Calculated properties

| formula | symmetry | case | theory | remark | result |
|---|---|---|---|---|---|
| Ga3Ba(10-11) surface | P63/mmc | thickness t = 14.5 Å | WC | doubtful: it includes the strain energy of another functional's geometry | surface energy σ 0.7 J/m^2 |
| ordered In0.8Ga0.2P0.8As0.2 | Imm2 | - | TASK | - | harmonic mean of the directional hole effective masses 0.212 mₑ |